{"compound": "single Cu adatom on a pseudomorphic Pd monolayer on Cu(111)", "method": "r2SCAN+rVV10", "remark": "not checked against measurements; the adatom is metastable, as it's lower once it enters or rearranges the surface; the adatom is partly embedded, or the surface buckles under it; the added element's arrangement is assumed", "adatom–substrate atom exchange barrier [eV]": 0.904}
{"compound": "single Ag atom adsorbed on a two-monolayer pseudomorphic Ag film on Mo(110)", "method": "GGA-PBEsol", "remark": "not checked against measurements; the added element's arrangement is assumed", "adatom–substrate atom exchange barrier [eV]": 0.900}
{"compound": "a single Mo adatom on Ta(110) with Mg in a quarter of its top layer", "method": "GGA-PBEsol", "remark": "not checked against measurements; the adatom is metastable, as it's lower once it enters or rearranges the surface; the added element's arrangement is assumed", "adatom–substrate atom exchange barrier [eV]": 0.835}